Simulation summary

## Cs2TaCl6 (space group Fm-3m), (111) surface, 6.1 Å film
DFT-r2SCAN results
average DOS within approximately ±0.2 eV of the Fermi level: 1.060 states/eV per atom

## CuNiCo (space group P3m1)
DFT-PBE results
average DOS within approximately ±0.2 eV of the Fermi level: 1.037 states/eV per atom
mean magnitude of the group velocity on the Fermi surface: 3.099 10⁵ m/s
degree of spin polarisation around EF: -67.86 %
max. atomic spin moment ms: 1.631 μ_B

## TiW2 (space group P-3m1), (0001) surface, 16.5 Å film
DFT (LDA) results
average DOS within approximately ±0.2 eV of the Fermi level: 1.007 states/eV per atom

## CuAu₃(110) slab (space group P4/mmm), 6.1 Å film
rev-vdW-DF2 results
average DOS within approximately ±0.2 eV of the Fermi level: 0.362 states/eV per atom

## TiZrSi₂, (100)-oriented film, about 7 Å thick (on the ordered crystal's own axes), with Co for the outermost Ti
RPBE results
remark: doubtful: the average over energy may be far from the value at the Fermi level itself, and can even change the other way
average DOS within approximately ±0.2 eV of the Fermi level: 0.592 states/eV per atom

## Au₂SrAs₂(100) slab (space group P4/nmm), 4.5 Å film
DFT-PBE results
average DOS within approximately ±0.2 eV of the Fermi level: 0.421 states/eV per atom

## Pb₃Sr₂(100) slab (space group P4/mbm), 8.4 Å film
r2SCAN+D3(BJ) results
average DOS within approximately ±0.2 eV of the Fermi level: 0.679 states/eV per atom

## Ta2N (space group I41/amd), (110) surface, 4.6 Å film
optB86b-vdW results
average DOS within approximately ±0.2 eV of the Fermi level: 0.828 states/eV per atom

## TiNbAlC (space group P63mc)
DFT-r2SCAN results
average DOS within approximately ±0.2 eV of the Fermi level: 0.342 states/eV per atom

## SnTiS₄ (space group C2/m)
DFT (LDA) results
average DOS within approximately ±0.2 eV of the Fermi level: 0.198 states/eV per atom

## AgCo (space group P6̄m2)
DFT-PBE results
average DOS within approximately ±0.2 eV of the Fermi level: 0.985 states/eV per atom
mean magnitude of the group velocity on the Fermi surface: 3.411 10⁵ m/s
degree of spin polarisation around EF: -69.75 %
max. atomic spin moment ms: 1.843 μ_B

## NaCl-type scandium monoselenide(001) slab, 5.4 Å film
DFT-r2SCAN results
average DOS within approximately ±0.2 eV of the Fermi level: 0.478 states/eV per atom

## CdMg₃, (0001)-oriented film, about 10 Å thick, with Pb for the outermost Cd
DFT-PBE results
remark: doubtful
average DOS within approximately ±0.2 eV of the Fermi level: 0.413 states/eV per atom

## hcp Zn (space group P63/mmc)
DFT-PBE results
average DOS within approximately ±0.2 eV of the Fermi level: 0.198 states/eV per atom
mean magnitude of the group velocity on the Fermi surface: 13.75 10⁵ m/s

## NiB (nickel monoboride), (001)-oriented film, about 9 Å thick, with P for the outermost B
revPBE results
average DOS within approximately ±0.2 eV of the Fermi level: 0.314 states/eV per atom

## SrAgNiAs2 (space group I-4m2), (100) surface, 8.5 Å film
DFT-PBE results
average DOS within approximately ±0.2 eV of the Fermi level: 0.510 states/eV per atom